Computed values

- rhombohedral AuPt$_2$Sn$_4$ (10$\bar{1}$1) surface in R$\bar{3}$m, 11.3 Å thin film: PBEsol E$_{surf}$ 0.76 J m⁻²
- InCu₂BS₄ in I-4, arsenic substitutional on sulfur, 1/20 substitution: PBEsol (remark: doubtful: the moment doesn't fit the electron count, so bands are partly filled on this k-mesh) net spin magnetization integrated over the cell 0.810 μB, largest atomic spin magnetic moment 0.101 μB
- MnAl6 in Cmcm, W substituting for Mn, 1 in 4: optB88-vdW (remark: doubtful: it includes the strain energy of another functional's geometry) substitution energy 0.91 eV
- La4InTe3 in I4/mmm, neutral Te vacancy (site 1 of 2), 32-atom cell: PBEsol DOS within ~0.4 eV of E$_F$ 0.612 states/eV per atom
- BaSrNH in Cm: PBEsol static dielectric constant 18.8
- monoclinic Mo$_2$V$_9$ in C2/m: PET-OMat-S (machine-learned potential) atomic volume 13.8 A^3/atom
- monoclinic CoScSi$_2$Ti in C2/m: TM DOS within ~0.4 eV of E$_F$ 0.637 states/eV per atom
- trigonal Ba$_3$NiO$_9$Ru$_2$ in P$\bar{3}$m1: PBEsol (remark: not the ground state; doubtful: the moment doesn't fit the electron count, so bands are partly filled on this k-mesh) DOS within ~0.4 eV of E$_F$ 0.479 states/eV per atom, degree of spin polarisation around E$_F$ 2.73 %, largest atomic spin magnetic moment 1.599 μB